Relaxed structures from a DFT study of Be on B's site next to interstitial H in BN (F-43m)

They can include metastable forms, forms that only their symmetry keeps from distorting, and reference structures, such as a clean host or a free molecule. Many lattices were held, and may come from another functional. Learned potentials proposed many of the starting structures, and made any amorphous part.

A supercell with the defect (107 B, 1 Be, 1 H and 108 N atoms), relaxed in r2SCAN:
217
Lattice="0 10.8294 0 -10.8294 0 0 0 0 10.8294" pbc="T T T"
B 0.001 0.001 0
B -9.025 1.805 0
B -1.804 1.805 -0.001
B -7.22 3.61 -0.001
B 0 3.609 -0.001
B -9.024 5.413 -0.001
B -7.218 7.219 0.001
N -9.927 0.903 0.902
N -6.317 0.913 0.891
N -2.705 0.903 0.901
N -8.123 2.708 0.901
N -4.511 2.709 0.901
N -0.901 2.706 0.901
N -9.926 4.51 0.901
N -6.318 4.511 0.902
N -2.705 4.509 0.899
N -8.123 6.315 0.902
N -4.512 6.303 0.89
N -0.899 6.313 0.898
N -9.928 8.12 0.901
N -6.315 8.122 0.902
N -2.685 8.118 0.881
N -8.131 9.925 0.894
N -4.507 9.926 0.897
N -0.899 9.927 0.9
B -9.026 0.001 1.804
B -5.42 0.017 1.788
B -1.801 0.001 1.803
B -7.221 1.808 1.803
B -3.607 1.807 1.804
B 0.001 1.805 1.804
B -9.025 3.608 1.803
B -5.414 3.61 1.804
B -1.803 3.609 1.803
B -7.221 5.411 1.803
B -3.606 5.41 1.801
B 0 5.411 1.802
B -9.03 7.216 1.801
B -5.399 7.215 1.798
B -1.797 7.213 1.799
B -7.222 9.032 1.794
B -3.579 9.004 1.777
B 0 9.024 1.803
N -4.436 8.058 2.638
N -8.131 0.91 2.709
N -4.507 0.908 2.708
N -0.899 0.904 2.707
N -9.928 2.707 2.707
N -6.317 2.708 2.707
N -2.705 2.71 2.707
N -8.126 4.508 2.707
N -4.512 4.512 2.707
N -0.899 4.507 2.706
N -9.931 6.312 2.706
N -6.323 6.314 2.713
N -2.69 6.301 2.704
N -8.13 8.114 2.711
N -0.9 8.12 2.705
N -9.927 9.926 2.708
N -2.697 9.929 2.705
N -6.358 9.969 2.666
Be -5.134 9.209 3.424
B -7.222 0.011 3.602
B -3.579 0.028 3.63
B 0 0.001 3.611
B -9.027 1.807 3.609
B -5.413 1.806 3.61
B -1.796 1.813 3.612
B -7.221 3.608 3.609
B -3.609 3.611 3.609
B -0.001 3.607 3.61
B -9.042 5.397 3.611
B -5.416 5.415 3.609
B -1.8 5.409 3.606
B -7.281 7.158 3.615
B -3.592 7.214 3.589
B -0.003 7.216 3.609
B -9.032 9.022 3.612
B -1.801 9.025 3.609
H -6.384 8.77 3.874
N -9.928 0.904 4.514
N -6.315 0.903 4.512
N -2.685 0.924 4.516
N -8.123 2.707 4.514
N -4.511 2.709 4.513
N -0.899 2.711 4.513
N -9.935 4.504 4.514
N -6.319 4.511 4.513
N -2.708 4.513 4.512
N -8.155 6.286 4.517
N -4.514 6.324 4.506
N -0.902 6.314 4.513
N -9.932 8.118 4.516
N -2.701 8.124 4.51
N -8.13 9.923 4.521
N -0.9 9.929 4.514
N -6.453 8.045 4.589
N -4.437 9.995 4.575
B -9.03 0.003 5.418
B -5.399 0.007 5.418
B -1.797 0.005 5.421
B -7.218 1.804 5.415
B -3.606 1.811 5.42
B 0.001 1.807 5.417
B -9.026 3.606 5.416
B -5.415 3.61 5.415
B -1.805 3.611 5.416
B -7.226 5.404 5.417
B -3.61 5.417 5.412
B -0.005 5.411 5.416
B -9.045 7.21 5.424
B -5.401 7.217 5.417
B -1.805 7.221 5.413
B -3.592 9.045 5.42
B -0.003 9.025 5.418
B -7.282 9.019 5.478
N -8.123 0.902 6.319
N -4.512 0.915 6.331
N -0.899 0.906 6.321
N -9.927 2.707 6.319
N -6.317 2.708 6.319
N -2.706 2.711 6.32
N -8.124 4.509 6.321
N -4.513 4.515 6.316
N -0.905 4.512 6.319
N -9.935 6.312 6.322
N -6.321 6.318 6.316
N -2.709 6.319 6.315
N -8.155 8.117 6.349
N -4.514 8.129 6.31
N -0.902 8.121 6.32
N -9.931 9.928 6.322
N -6.324 9.921 6.32
N -2.69 9.93 6.333
B -7.221 0.001 7.223
B -3.606 0.004 7.223
B 0 0.002 7.223
B -9.024 1.805 7.221
B -5.412 1.809 7.223
B -1.804 1.807 7.222
B -7.22 3.608 7.221
B -3.61 3.612 7.22
B -0.001 3.609 7.221
B -9.027 5.411 7.223
B -5.415 5.414 7.22
B -1.806 5.415 7.219
B -7.226 7.217 7.23
B -3.61 7.222 7.217
B -0.005 7.218 7.223
B -9.042 9.024 7.237
B -5.416 9.025 7.22
B -1.8 9.028 7.225
N -9.926 0.903 8.124
N -6.318 0.903 8.123
N -2.705 0.905 8.125
N -8.122 2.707 8.123
N -4.512 2.711 8.124
N -0.902 2.708 8.123
N -9.928 4.511 8.123
N -6.318 4.513 8.121
N -2.708 4.513 8.121
N -8.124 6.313 8.125
N -4.513 6.318 8.119
N -0.905 6.315 8.122
N -9.935 8.12 8.13
N -6.319 8.121 8.123
N -2.708 8.122 8.121
N -8.126 9.927 8.126
N -4.512 9.927 8.121
N -0.899 9.928 8.127
B -9.026 0.001 9.026
B -5.414 0.001 9.024
B -1.803 0.002 9.025
B -7.22 1.806 9.024
B -3.609 1.807 9.024
B 0 1.805 9.025
B -9.024 3.609 9.025
B -5.414 3.611 9.023
B -1.805 3.61 9.024
B -7.22 5.413 9.026
B -3.61 5.414 9.022
B -0.001 5.413 9.025
B -9.026 7.218 9.028
B -5.415 7.219 9.024
B -1.805 7.218 9.023
B -7.221 9.025 9.026
B -3.609 9.025 9.023
B -0.001 9.024 9.027
N -8.123 0.904 9.926
N -4.511 0.904 9.925
N -0.901 0.903 9.927
N -9.927 2.707 9.927
N -6.317 2.71 9.924
N -2.706 2.708 9.926
N -8.122 4.511 9.927
N -4.512 4.51 9.923
N -0.902 4.511 9.926
N -9.927 6.315 9.927
N -6.317 6.315 9.926
N -2.706 6.314 9.922
N -8.123 8.121 9.927
N -4.511 8.121 9.925
N -0.899 8.121 9.923
N -9.928 9.927 9.927
N -6.317 9.927 9.926
N -2.705 9.927 9.924
B -7.221 0.001 10.826
B -3.607 0.001 10.827
B -5.414 1.81 10.824
B -3.608 3.609 10.827
B -5.412 5.41 10.825
B -1.804 5.412 10.827
B -3.606 7.214 10.823
B 0.001 7.217 10.827
B -9.027 9.025 10.827
B -5.413 9.024 10.828
B -1.796 9.023 10.821
